Calculated properties

With LAK ΔSCF on r²SCAN geometries, we obtain for an In atom (neighbours O at 1.96, 2.08, 2.10 and 2.14 Å; nearest metal Ga at 3.14 Å; 2.45 Å from the defect) at an O vacancy (charge +2; the missing O was bonded to 1 In, 1 Ga and 2 Zn; nearest metals In at 2.4 Å, Zn at 2.5 Å, Zn at 2.8 Å, Ga at 3.0 Å and Ga at 3.3 Å) in amorphous 1:3:2 indium-gallium-zinc oxide (remark: not checked against measurements; a learned potential made the glass; without the cell's charged background, about 0.2 eV higher per unit of positive charge) an In 3d binding energy relative to the average for indium in the defect-free film of 0.22 eV. Calculations on a Zn atom (bonded to 4 O; 3.06 Å from the defect) at an O vacancy holding two H (charge +2; as one H on metal and a hydroxyl; the missing O was bonded to 2 In and 2 Zn; nearest metals Zn at 1.8 Å, Zn at 2.3 Å, In at 2.5 Å, In at 2.6 Å and Zn at 2.8 Å) in amorphous In-Zn-O with In:Zn = 1:3 with DFT (r2SCAN) (remark: such values missed their lab check; a learned potential made the glass) yield a C_Q (e²qQ/h) of ⁶⁷Zn of 26.8 MHz and an electric field gradient asymmetry parameter of 0.61. With rev-vdW-DF2, we obtain for the band of the umbrella of CH3 bonded to Si (3 modes per cell) at the reacting site after the step SiMe3(NMe2) → SiMe3* + NMe2* on pristine (0001) facet of alpha-Al<sub>2</sub>O<sub>3</sub> (1.4 nm² supercell) (remark: such values missed their lab check in r2SCAN+rVV10; the product may have lower forms) an ω<sub>harm</sub> (intensity-weighted mean) of 1223 cm⁻¹. Calculations on the reaction [C4H7O]* + Hf(NMe2)4 → NMe2* + [C4H7O]Hf(NMe2)3* (Hf(NMe2)4 = tetrakis(dimethylamido)hafnium) at a full inhibitor layer of butanal (bound by butanal → C4H7O* + ½ H2; 3.8 per nm²) on clean Ru(0001) (supercell area 1.57 nm², p<sub>gas</sub> = 10 Pa) with transition-state theory on rev-vdW-DF2//r²SCAN+rVV10 (remark: not checked against measurements; from a constrained structure, not a true saddle; with estimated vibrations) yield a log10[k(250 °C)/s⁻¹] for the adsorbed precursor state reacting of -5.0. With ωB97M-V//PBE0-D3(BJ), we obtain for the gas-phase reaction WF5(NHMe) → WF5 + NHMe (remark: not checked against measurements) an enthalpy of bond dissociation at 298 K of 303.5 kJ mol⁻¹, a Gibbs energy change on reaction at 298 K and 1 bar of 244 kJ mol⁻¹, a Gibbs energy change on reaction at 500 K and 1 bar of 204 kJ mol⁻¹ and a Gibbs energy change on reaction at 700 K and 1 bar of 164 kJ mol⁻¹. Calculations on anatase TiO2 ((100) film at 0% biaxial strain, space group I41/amd) with DD-PBE0 on r²SCAN+rVV10 geometries (remark: not checked against measurements) yield a calculated band gap E<sub>g</sub> of 3.5 eV. With LAK on r²SCAN geometries, we obtain for an In atom (bonded to 5 O and 1 H; to 6 O without the defect; 2.02 Å from the defect) at an O vacancy holding one H (charge -1; as H on metal; the missing O was bonded to 3 In and 1 Ga; nearest metals In at 2.0 Å, Ga at 2.1 Å, In at 2.2 Å, In at 2.4 Å and Ga at 3.2 Å) in amorphous In-Ga-O with In:Ga = 1:1 (remark: such values missed their lab check, which had only other elements; a learned potential made the glass; it may ionize in a larger cell; metals trap two of the electrons, and in HSE06 such forms are almost never as stable as charge +1) an indium-115 quadrupolar coupling C_Q of -243 MHz. With DFT (PBEsol), we obtain for anatase-phase TiO<sub>2</sub> in which hafnium replaces 6 of the titanium atoms in 8 formula units (single stress-free SQS cell, C2/m) (remark: not checked against measurements) a min. optical phonon freq. at Γ (24 atoms/cell, no NAC) of 36 cm⁻¹ and a Gamma-point frequency of the top optical branch (24-atom cell, nonanalytic term omitted) of 833 cm⁻¹. Calculations on wurtzite-type GaN with ytterbium substituted on 25% of the cation sites (zero pressure, one Ga<sub>36</sub>Yb<sub>12</sub>N<sub>48</sub> SQS) with r²SCAN+rVV10 (remark: this method missed its lab check) yield an in-plane optical dielectric constant (perpendicular to c) of 5.74 and an out-of-plane optical dielectric constant (parallel to c) of 5.86. Calculations on a Mn<sub>Ga</sub> center in zincblende gallium phosphide (ground-state configuration in each charge state) with hybrid DFT (HSE06) (remark: it may have changed its form; not checked against measurements) yield an E<sub>form</sub>(ε = -1%) − E<sub>form</sub>(ε = 0), uniaxial σ ∥ [110], q = 0, lowest-energy orientation of -45 meV. With DFT (r2SCAN), we obtain for an O atom (bonded to 1 In and 3 Zn; 2.91 Å from the defect) at an O vacancy holding one H (charge -1; as H on metal; the missing O was bonded to 1 In and 3 Zn; nearest metals Zn at 1.6 Å, Zn at 1.8 Å, In at 2.0 Å, Zn at 2.2 Å and Zn at 3.1 Å) in amorphous 5:1:6 indium-gallium-zinc oxide (remark: not checked against measurements; a learned potential made the glass; it may ionize in a larger cell; metals trap two of the electrons, and in HSE06 such forms are almost never as stable as charge +1; without the cell's charged background, about 0.2 eV higher per unit of positive charge; with the core hole its sign may differ) an initial-state chemical shift of the O 1s binding energy from its mean in the defect-free film of 0.49 eV and an initial-state ΔBE(O 1s) vs. the same atom without the defect of 0.18 eV. Calculations on a Se<sub>O</sub> center in monoclinic hafnium oxide (4-coordinate O site, mean O–Hf bond length 2.20 Å, spin-only moments 1 μB (charge +5) and 0 μB (charge +4)) with hybrid DFT (HSE06) (remark: it has rearranged away from the named sites; one charge is never the lowest (negative U); an unsure charge correction; such energies were too low in their lab check) yield an E<sub>em</sub>^vert (e⁻ capture, initial q = +5) of 4.72 eV. With r²SCAN+rVV10, we obtain for the reaction O-[C4H12NSi]* + Zr(NMe2)4 → O-Zr(NMe2)3* + [C4H12NSi]NMe2 (Zr(NMe2)4 = tetrakis(dimethylamido)zirconium) at a full inhibitor layer of bis(dimethylamino)dimethylsilane (bound by SiMe2(NMe2)2 + H* → SiC4H12N* + C2H7N; 2.1 per nm²) on a-SiO<sub>2</sub> with a surface OH coverage of 4.1 per nm² (1.45 nm² surface unit cell) (remark: not checked against measurements; an unconfirmed saddle; one patch of a glass that a learned potential made; the slab has a lower form) an apparent activation energy relative to the separated reactants of 1.12 eV and a barrier height measured from the adsorbed state of 1.85 eV. Calculations on subsurface interstitial H under the Cu(111) surface (the most weakly bound atom of an adsorbed layer of 9.9 H atoms/nm² (5 per cell), with the others left on the surface, most stable site up to 2.15 Å deep) with rev-vdW-DF2 (remark: this method missed its lab check on pure metals) yield a ΔE relative to on-surface H of 0.58 eV. With DFT (r2SCAN), we obtain for wurtzite AlN with Zn on 16.7% of the cation sites and V on 8.33% of the cation sites (stress-free, one quasi-random Al36Zn8V4N48 cell) (remark: the same calculation in r2SCAN+rVV10 missed its lab check; the gap is narrow, which makes responses unsure) an in-plane optical dielectric constant (perpendicular to c) of 5.20 and an out-of-plane optical dielectric constant (parallel to c) of 5.56. With rev-vdW-DF2//r²SCAN+rVV10, we obtain for the reaction GeH3* → GeH2* + H* (decomposition of an adsorbed fragment; the group's H moves to a surface Ge atom that is three or more bonds from its site, and its Ge atom bonds to a surface Ge atom that is two bonds from its site) at the two atoms of one dimer (Ge-GeH3 and Sn-H) on otherwise uncovered germanium (001) surface with 2×1 periodicity (surface cell area 2.56 nm²) (remark: not checked against measurements) a reaction energy to the product, at the best site found of -0.22 eV. With r²SCAN+rVV10, we obtain for the reaction Cr* + AlCl3(g) → [1 Al in Cr's place]* + CrCl3(g) at a top Cr atom (originally bonded to 5 O) on (01-12)-oriented Cr<sub>2</sub>O<sub>3</sub> with a clean surface (surface unit cell of 1.32 nm²) (remark: not checked against measurements) an energy change of the conversion reaction of 0.38 eV. With DFT (r2SCAN), we obtain for an O atom (bonded to 3 In and 1 Zn; 3.05 Å from the defect) at interstitial H (charge +1; as a hydroxyl; nearest metals Zn at 2.2 Å, Zn at 2.3 Å, In at 2.4 Å, Zn at 2.8 Å and In at 2.9 Å) in amorphous In-Zn-O with In:Zn = 1:1 (remark: such values missed their lab check; a learned potential made the glass; the sign means little, as η is near 1) a ¹⁷O C_Q of -1.90 MHz and an electric field gradient asymmetry parameter of 0.93. With PBE0-D3(BJ), we obtain for gaseous GaHCl2 an electric dipole moment of 1.77 D, an energy of the highest-lying occupied molecular orbital of -9.17 eV, a calculated HOMO-LUMO energy gap of 7.42 eV, a zero-point vibrational energy of 24.7 kJ mol⁻¹, a standard molar entropy at 298 K of 300 J/(mol K) and a harmonic IR peak position of the most intense band of 440 cm⁻¹. With r²SCAN-D4//ωB97X-D3(BJ), we obtain for the gas-phase dissociative ionization e⁻ + BH3(NMe3) → BH3 + NMe3⁺ + 2 e⁻ (remark: not checked against measurements) an E<sub>th</sub> (thermochemical, 0 K) of 9.04 eV. With r²SCAN+rVV10, we obtain for a surface Mo atom (bonded to H, O and 10 Mo, and to O of the adsorbate; 1.1 Å below the adsorbate-free surface's top heavy atom) beside the adsorbed product of the step MeOH → OMe* + H* (MeOH dissociates at a bond to H) on Mo(110)-(2×1) with 0.5 ML of O in threefold hollow sites (θ = 0.89 nm⁻²) (remark: the product may have lower forms) a molybdenum–hydrogen bond length of 1.85 Å, a molybdenum–oxygen bond length of 2.09 Å, a d<sub>min</sub>(Mo–Mo) of 2.64 Å, a maximum Mo–Mo bond length of 3.25 Å and a Mo(surface)-O(adsorbate) bond distance of 2.22 Å. With PBEsol (partly with r²SCAN force constants) + T-matrix and Boltzmann transport, we obtain for a B<sub>N</sub> center in wurtzite aluminum nitride [P6<sub>3</sub>mc] (q = -2, without phonon-carrier scattering, orientational average) (remark: the same calculation in r2SCAN missed its lab check on dopants that give free carriers; the defect's scattering is probably a little low; the change in the bonds probably reaches beyond the atoms calculated) a defect concentration n<sub>d</sub> that lowers κ<sub>L</sub> by 10% at room temperature of 8e+18 cm⁻³ and a defect concentration n<sub>d</sub> that lowers κ<sub>L</sub> by 50% at room temperature of 1.1e+20 cm⁻³. With r²SCAN+rVV10, we obtain for a (001)-oriented polar orthorhombic Hf<sub>0.5</sub>Zr<sub>0.5</sub>O<sub>2</sub> film (space group Pca2_1) between two short-circuited RuAl(110) electrodes (8 cation planes thick, ordered alloy, CsCl-type RuAl strained to fit the film, abrupt single-domain model, polarization counted from cubic fluorite, polarized from bottom to top, with one O moved from the film's outermost layer into the electrode at the bottom interface, one per 79 Å², neutral cell, planes counted from the interface that the polarization points away from) (remark: not checked against measurements) a local density of states at the Fermi energy in cation plane 1 of 0.065 per eV per cation, a local density of states at the Fermi energy in cation plane 2 of 0.0031 per eV per cation, a local density of states at the Fermi energy in cation plane 3 of 0.00021 per eV per cation, a local density of states at the Fermi energy in cation plane 4 of 2.1e-05 per eV per cation, a local density of states at the Fermi energy in cation plane 5 of 4e-05 per eV per cation and a local density of states at the Fermi energy in cation plane 6 of 0.00045 per eV per cation. With HSE06 on r²SCAN+rVV10 geometries, we obtain for Pca2₁ Hf<sub>0.5</sub>Zr<sub>0.5</sub>O<sub>2</sub> with 6.25% Gd on cation sites, compensated by vacancies on 1.56% of O sites (Hf<sub>15</sub>Zr<sub>15</sub>Gd<sub>2</sub>O<sub>63</sub> SQS (one configuration), (111) film strained biaxially by +1%, collective polarization reversal with role reversal of polar and spacer layers) (remark: not checked against measurements) a ΔE<sub>sw</sub> (switching barrier) of 39.3 meV per formula unit.